compound; case; theory; remark; log10(k_Eyring/s⁻¹) per bond at 80 °C with 1 mol/L etchant; log10(k_Eyring/s⁻¹) per bond at 160 °C with 1 mol/L etchant
H2PO4⁻-induced splitting of In(OH)2(H2O)-OIn(OH)2(H2O) (In2O3 model cluster) at its In–O bond under aqueous conditions; 3 extra explicit H2O, [etchant] = 1 M, incoming ligand coordinates to the metal first; r2SCAN-D4/SMD//B3LYP-D4; "this method missed its lab check; the change with temperature is unreliable; the metal has fewer neighbors than in many solids, so may react far more easily than its film; the metal may hold too few waters; ωB97M-V's barriers on metals are below measured ones; forms with a further bridge, which can be much lower, were left out"; 6.4; 7.5
the aqueous cleavage of the Si-N bond of Si(NH2)2(OH)-NHSiH3 (a cluster model of silicon nitride) by H3PO4; 3 further explicit waters, etchant at 1 mol/L, associative path; ωB97M-V/C-PCM//B3LYP-D4; "this method missed its lab check; the change with temperature is unreliable; probably overstates the barrier, as another protonated group would leave first; ωB97M-V's Si-N barriers are far below those from measured etch rates"; 3.0; 4.7